Calculated properties

Cl trapped at a vacancy of Si in Ti5Si3 (P63/mcm) was studied in PBEsol on rescaled r2SCAN geometries (remark: not checked against measurements), where its base-10 logarithm of the number of vacancies per host atom needed to bind half of the chlorine atoms at 100 °C equals -13.7, its base-10 logarithm of the number of vacancies per host atom needed to bind half of the chlorine atoms at 400 °C equals -8.3 and its base-10 logarithm of the number of vacancies per host atom needed to bind half of the chlorine atoms at 800 °C equals -5.7.
Within B3LYP-D4/C-PCM with 12 explicit outer waters, the [Mn(C3H3O4)(H2O)4]⁺ cation in water (octahedral, sextet, ligand bound by 2 carboxyl O, protonated at carboxyl O; ligand, in any protonation state: malonate) is found to have a ⟨r(Mn–O_carboxyl)⟩ of 2.176 Å, a mean Mn–O(aqua) distance of 2.236 Å, a number of hydrogen bonds donated to outer-sphere water molecules of 9 and a number of hydrogen bonds accepted from outer-sphere water molecules of 6.
Within r2SCAN meta-GGA, an O atom (bonded to 1 In and 3 Zn; 3.10 Å from the defect) at an O vacancy (charge 0; the missing O was bonded to 3 Zn; nearest metals Zn at 1.5 Å, Zn at 1.7 Å, Zn at 1.7 Å, Zn at 2.9 Å and Zn at 3.2 Å) in amorphous indium-zinc oxide (1:2 In:Zn) (remark: such values missed their lab check; a learned potential made the glass; the sign means little, as η is near 1) is found to have a ¹⁷O quadrupole coupling constant (C_Q) of 2.06 MHz and an electric field gradient asymmetry parameter of 0.99.
The removal of one surface atom as Pd(g) on initially clean Pd(111) after adsorption of 1.3 F atoms per nm² (surface area of 0.79 nm² per cell) was studied in rev-vdW-DF2//r2SCAN+rVV10 (remark: not checked against measurements; an upper bound; its electronic state is in doubt; r2SCAN+rVV10's magnetism here may be an artefact), where its minimum removal energy over the sites sampled, any ligands coming from the surface equals 4.68 eV.